Computed values

SnTeSe in Pmn21
functional: r²SCAN+rVV10
N(EF) including spin-orbit coupling: 0.12 per eV per atom

intermetallic Hf3Zr3IrBi2 in P-62m, hexagonal
functional: r²SCAN
N(EF) including spin-orbit coupling: 0.59 per eV per atom